BeCdHgS₃ (Cm) by TASK -> me* 0.25 m_e
ordered CdSe₀.₅S₀.₂₅Te₀.₂₅ (P1), P1 order with 80% unlike pairs by SCAN -> me* 0.09 m_e
CSe (Pnma), at 1 GPa by r2SCAN+rVV10 -> me* 0.87 m_e
NaFeAs2O6 (R3) by r²SCAN (remark: not the ground state) -> me* 1.37 m_e
ordered Al₀.₅Ga₀.₅N (P3m1) by AM05 -> me* 0.23 m_e
ordered Cd₀.₇₅Mg₀.₂₅S₀.₅Te₀.₅ (Pmm2), +1.6% biaxial strain in the (100) plane, other dimensions held by MS2 -> me* 0.13 m_e
MgAg2SiTe4 (I-42m), -1.5% uniaxial strain along [110] by HSE -> me* 0.16 m_e
Cu₂CdGeS₄ (P1) by GGA-PBEsol (remark: doubtful: the gap is so narrow that the bands may be inverted) -> me* 0.07 m_e
GaBN2 (R3m) by GGA-PBEsol -> me* 0.43 m_e
RbZnInCl₆ (P312) by HSE -> me* 0.64 m_e
C₁₀H₆S₂ (P1̄), at 0.5 GPa by r2SCAN+D3(BJ) -> me* 1.38 m_e
RbTaP₂O₈ (C2/m), +1% uniaxial strain along [001] by EV93 (remark: doubtful) -> me* 1.16 m_e
RbK₄CuBi₂ (R3̄m) by AK13 -> me* 0.40 m_e
SrZrTeO₆ (P312) by r²SCAN -> me* 0.58 m_e
Sn₂ZrO₄ (P4₂/mbc) by GGA-PBEsol -> me* 0.45 m_e
ordered AgBS₁.₅Se₀.₅ (P1), P1 order with 42% unlike pairs by r²SCAN -> me* 0.38 m_e
GaS (R3̄m), at 4 GPa by r2SCAN+D3(BJ) -> me* 0.44 m_e
BaSrCu2S2F2 (P4mm) by r²SCAN -> me* 0.52 m_e
SrCu₂O₂ (I4₁/amd), +1% biaxial strain in the (100) plane by HSE -> me* 0.36 m_e
C₅N₄ (R3c), at 1 GPa by r2SCAN+D3(BJ) -> me* 1.89 m_e
C₅₂H₄₆Se₄ (P1̄) by HSE06+D3 (remark: doubtful) -> me* 7.81 m_e
BaSr2Cd3O6 (C2) by r2SCAN+rVV10 -> me* 0.38 m_e
ordered Mg₀.₂₅Zn₀.₅Hg₀.₂₅Se (I4̄) by r²SCAN -> me* 0.12 m_e
ScHTeSe (Cmc2₁) by AK13 -> me* 0.87 m_e
ScInGaAlAs₄ (Pm) by GGA-PBEsol -> me* 0.08 m_e
LaAlSiO (P6₃mc), at 2.5 GPa by mTASK -> me* 0.29 m_e
elpasolite Cs₂KGaF₆, +1% uniaxial strain along [001] by r²SCAN -> me* 0.48 m_e
Sc₂Hg₃Sb₄ (P4̄3m), +1.2% uniaxial strain along [110] by r²SCAN -> me* 0.43 m_e
C₂₆H₁₆Te₂ (P2₁/c) by r2SCAN+D3(BJ) (remark: doubtful) -> me* 1.50 m_e
perovskite YCrO₃, -0.8% uniaxial strain along [100] by r2SCAN+rVV10 (remark: not the ground state; doubtful: the result may have an error that comes from the set-up or the analysis) -> me* 1.47 m_e
Ga₂B₂P₃Sb (R3m) by LDA (remark: doubtful) -> me* 0.24 m_e
SnGe₉Si₂ (P4̄m2) by r²SCAN (remark: doubtful) -> me* 0.16 m_e